DFT results

| Formula | Theory | Energy difference for the hop (final minus initial) [eV] | Diffusion barrier [eV] |
|---|---|---|---|
| Si(0)-Si(+3)-O diffusion step of Bi at the (001)-oriented Si/SiO<sub>2</sub> interface (structural model A, entry no. 1, 2.39 Å Si-Si bond, 118° Si-O-Si angle) | HSE06 (CP2K, on a learned potential's structure) | 0.396 | 0.396 |
| O hopping along Si⁰-Si²⁺-BH(for O) at a Si(001)/SiO2 interface, model A (entry 20: Si-Si 2.36 Å, Si-O-Si 139°) with charge +1 | PET-MAD (a learned potential) | -0.707 | 1.87 |
| S hopping along Si¹⁺-O-Si³⁺ at a Si(110)/SiO2 interface, model C (across 27: Si-O-Si 143°) at -7.0% strain | PET-MAD (a learned potential) | 0.00208 | 0.462 |
| O-to-O hopping of C around Si⁴⁺ in model A of the Si(001)–SiO<sub>2</sub> interface (site 31, Si–O–Si = 161° and 148°) | PET-MAD (a learned potential) | -0.481 | 1.91 |
| O hopping along O-Si⁴⁺-SiH2(for O) at a Si(110)/SiO2 interface, model D (around 16: Si-O-Si 129° and 152°) | PET-MAD (a learned potential) | -5.28 | 0.482 |
| interfacial B diffusion step along O-Si⁴⁺-O in thick Si(001)/SiO<sub>2</sub> with interface roughness (model C, site 24, θ(Si-O-Si) = 136° and 125°, q = +1) | HSE06 (VASP, on relaxed structures) | -0.240 | 2.35 |
| Be diffusion via the O-Ge-O path around site 8 in SiO<sub>2</sub>/Si(110) interface model B at a strain of +4.0% (Ge on a Si⁴⁺ site, Si-O-Si bond angles of 129° and 139°) | PET-MAD (a learned potential) | -0.137 | 0.591 |
| O-to-O hopping of Ge around Si⁴⁺ in model A of the Si(001)–SiO<sub>2</sub> interface (site 1, Si–O–Si = 118° and 132°) | PET-MAD (a learned potential) | -0.654 | 0 |
| S hopping along Si³⁺-Se(for O)-Si⁴⁺ at a Si(111)/SiO2 interface, model A (across 20: Si-O-Si 140°) | PET-MAD (a learned potential) | -0.0336 | 1.47 |
| arsenic diffusing along the Si²⁺–O–Si³⁺ bridge (across site 30, ∠Si–O–Si = 171°) at a rough Si(001)/SiO<sub>2</sub> interface strained by +6.0% | r2SCAN (CP2K, on a learned potential's structure, mesh: 2, spin orbit: False) | -0.0683 | 1.64 |
| Tl hopping along Si¹⁺-Au(for O)-Si⁴⁺ at a Si(110)/SiO2 interface, model C (across 9: Si-O-Si 135°) with charge +1 | PET-MAD (a learned potential) | -3.62 | 0.174 |
| Si hopping along O-Si⁴⁺-O in amorphous SiO2, model A (around 79: Si-O-Si 137° and 138°) at -3.0% strain | r2SCAN (VASP, on a learned potential's structure) | -0.891 | 0.458 |
| Pb hopping along Ge(for Si¹⁺)-Si¹⁺-O at a Si(110)/SiO2 interface, model D (entry 51: Si-Si 2.46 Å, Si-O-Si 149°) at +3.0% strain | DFT-HSE06 | 0.034 | 0.459 |
| Ge(Si3+ site)-CH<sub>2</sub>(O site)-Si4+ migration pathway of O in amorphous SiO<sub>2</sub> with a single V<sub>O</sub> (across #38, Si-O-Si = 148 deg) | HSE06 (CP2K, on relaxed structures, test path: True) | -0.416 | 1.39 |
| P jump via Si3+–O–Si4+ in Si(110)–SiO<sub>2</sub> interface model C (crossing site 5, ∠Si–O–Si = 132°) | r2SCAN (CP2K, relaxed) | 0.201 | 1.65 |
| Al hopping along Si¹⁺-Si³⁺-O at a rough Si(001)/SiO2 interface (entry 16: Si-Si 2.34 Å, Si-O-Si 138°) at +1.5% strain with charge +2 | PET-MAD (a learned potential) | -0.656 | 0.408 |